Q: What does SCAN+rVV10 give for a sheet of PtS₂ (Pbca) (thickness of 3 layers)?
A: The EA is 3.82 eV.

Task: estimate the DFT (PBEsol) result for a (001)-oriented LaSbO₄ surface (C2/c) (10.2 Å thick film).
Answer: EA 3.70 eV

Q: What does HSE06+D3(BJ) give for a sheet of Sc₂Bi₂Sb₂Te₉ (Cm) (1L)?
A: The EA is 4.05 eV.

Q: What does r2SCAN+rVV10 give for a sheet of Ca₂PbBr₆?
A: The EA is 3.34 eV.

Task: estimate the rMS-RPBEl result for a (110)-oriented In₂AlAs₃ surface (C222₁) (5.6 Å thick film) (remark: doubtful: the cells may differ in a second way, such as a distortion that only some of them made, so their differences needn't come from the stated change).
Answer: EA 3.71 eV

Q: What does MS-B86bl give for a sheet of MnC₂O₆ (R-3) (1L)?
A: The EA is 5.58 eV.

Task: estimate the TASK result for a (100)-oriented ordered In₀.₆Ga₀.₄P surface (Imm2) (8.0 Å thick film).
Answer: EA 3.49 eV

Q: What does hybrid DFT (HSE06) give for a (100)-oriented Sr₂Zn₃As₂O₂ surface (I4/mmm) (6.1 Å thick film)?
A: The EA is 3.21 eV.

Q: What does rev-vdW-DF2 give for a sheet of 2H-SnS2 (P-3m1) (1 layer)?
A: The EA is 5.44 eV.
As measured, SnS2 (P-3m1) has an electron affinity of 4.2 eV.

Q: What does v2-sregTM give for a sheet of YSiTe₃ (P-31m) (thickness of 3 layers)?
A: The EA is 4.77 eV.

Q: What does GAM give for a (11-20)-oriented ordered Cs₀.₈K₀.₂H surface (R-3m) (8.6 Å thick film)?
A: The EA is 0.95 eV.

Q: What does mTASK give for a (001) film of CsLiPbSe₂ (thickness: approx. 10 Å, indexing: ordered cell, substitution: Tl for outermost Cs)?
A: The EA is 2.44 eV.

Q: What does r2SCAN+rVV10 give for a (11-20)-oriented LaCuS₂ surface (P3m1) (12.1 Å thick film)?
A: The EA is 2.37 eV.

Task: estimate the r2SCAN+rVV10 result for a sheet of MgGa₂Te₄ (R-3m) (1L).
Answer: EA 4.19 eV

Task: estimate the DFT (r2SCAN) result for the (110) surface of BaScAuTe3 (Cmcm) (12.5 Å film) (remark: doubtful: the cells may differ in a second way, such as a distortion that only some of them made, so their differences needn't come from the stated change).
Answer: EA 3.82 eV

Task: estimate the DFT (LDA) result for a (11-20)-oriented ordered Cd₀.₆Zn₀.₄S₀.₄Te₀.₆ surface (R3m) (4.3 Å thick film).
Answer: EA 3.58 eV